PBEsol ΔSCF on r2SCAN+rVV10 geometries gives a surface Ta atom (bonded to 2 H and 10 Ta, and to C and Si of the adsorbate; 0.2 Å above the adsorbate-free surface's top heavy atom) beside the adsorbed product of the step SiHMe3 → SiMe3* + H* on clean Ta(110) (adsorbate coverage of 0.81 per nm²) (remark: its lab check passed, but had no case like this; the product may have lower forms) a core-level Ta 4f7/2 binding energy (from the Fermi level, calibrated to one measured line) of 22.24 eV and a core-level Ta 4f7/2 binding-energy shift (relative to the substrate's own line) of 0.67 eV.
r2SCAN ΔSCF on r2SCAN+rVV10 geometries gives a Ta atom (bonded to 5 Cl, and to Ge of the surface) of intact adsorbed TaCl5 on adsorbate-free Ge(100) with buckled Ge-Ge dimers in a p(2×2) arrangement (adsorbate coverage of 0.78 per nm²) (remark: its lab check passed, but had no case like this; its calibration, in a metal, may not carry over; less sure, as electrons probably drifted into a level that the hole pulls down; less sure for a transition metal in a compound) a core-level Ta 4f7/2 binding energy (from the vacuum level of the adsorbate-free surface, calibrated to one measured line) of 30.63 eV.
r2SCAN ΔSCF on r2SCAN+rVV10 geometries predicts that a Ta atom (in C8H24N4Ta; bonded to 4 N, and to F of the surface) of reacted Ta(NMe2)5 (split into C8H24FN4Ta (with F from the slab, with no bond to the surface) and C2H6N (on Si)) on silicon (100) surface in the 2×1 reconstruction with one fluorine atom bonded to each dimer atom (adsorbate coverage of 0.85 per nm²) (remark: its lab check passed, but had no case like this; its calibration, in a metal, may not carry over; other products may be lower; less sure for a transition metal in a compound) has a core-level Ta 4f7/2 binding energy (from the vacuum level of the adsorbate-free surface, calibrated to one measured line) of 30.33 eV.
r2SCAN ΔSCF on r2SCAN+rVV10 geometries predicts that a surface Ta atom (bonded to 5 N, and to I of the adsorbate; 0.5 Å below the adsorbate-free surface's top heavy atom; one of 4 alike) beside intact adsorbed HfI4 on clean, distorted cubic TaN(100) surface (adsorbate coverage of 0.65 per nm²) (remark: its lab check passed, but had no case like this; the thin slab distorts; the surface is metastable, as it has a lower form; the slab is probably too thin, so it may be 0.4 eV off; its calibration, in a metal, may not carry over) has a core-level Ta 4f7/2 binding energy (from the Fermi level, calibrated to one measured line) of 23.80 eV.
HSE06 ΔSCF on r2SCAN+rVV10 geometries predicts that a Ta atom (in C6H18N3Ta; bonded to 3 N, and to 2 O of the surface) of the adsorbed product of the step O-H* + O-Ta(NMe2)4* → (O)2Ta(NMe2)3* + HNMe2 (earlier: Ta(NMe2)5 binds at O-H and loses NMe2 as HNMe2) on amorphous InGaZnO4 with 6.9 OH groups/nm² (adsorbate coverage of 0.86 per nm²) (remark: its lab check passed, but had no case like this; one small patch, and a learned potential made the glass; the surface is metastable, as it has a lower form; its calibration, in a metal, may not carry over; the product may have lower forms; less sure for a transition metal in a compound) has a core-level Ta 4f7/2 binding energy (from the vacuum level of the adsorbate-free surface, calibrated to one measured line) of 30.37 eV.
HSE06 ΔSCF on r2SCAN+rVV10 geometries predicts that a Ta atom (bonded to 5 N, and to N of the surface) of intact adsorbed Ta(NMe2)5 on beta-Si3N4 (0001) (clean surface) (adsorbate coverage of 0.67 per nm²) (remark: its lab check passed, but had no case like this; the surface is metastable, as it has a lower form; its calibration, in a metal, may not carry over; at best metastable, as a reacted form is lower; less sure, as electrons probably drifted into a level that the hole pulls down; less sure for a transition metal in a compound) has a core-level Ta 4f7/2 binding energy (from the vacuum level of the adsorbate-free surface, calibrated to one measured line) of 31.43 eV.
PBEsol ΔSCF on r2SCAN+rVV10 geometries predicts that a Ta atom (in Cl4Ta; bonded to 4 Cl, and to 4 Cu of the surface) of the adsorbed product of the step TaCl5 → TaCl4* + Cl* on clean Cu(111) (adsorbate coverage of 1.14 per nm²) (remark: its lab check passed, but had no case like this; its calibration, in a metal, may not carry over; the product may have lower forms; less sure for a transition metal in a compound) has a core-level Ta 4f7/2 binding energy (from the Fermi level, calibrated to one measured line) of 24.12 eV.
PBEsol ΔSCF on r2SCAN+rVV10 geometries predicts that a Ta atom (in a molecule with no bond to the surface; bonded to 5 N) of intact adsorbed Ta(NMe2)5 on α-cristobalite SiO2(101) with 4.9 single silanols per nm² (coverage 0.61 per nm²) (remark: its lab check passed, but had no case like this; its calibration, in a metal, may not carry over; at best metastable, as a reacted form is lower; less sure for a transition metal in a compound) has a core-level Ta 4f7/2 binding energy (from the vacuum level of the adsorbate-free surface, calibrated to one measured line) of 28.91 eV.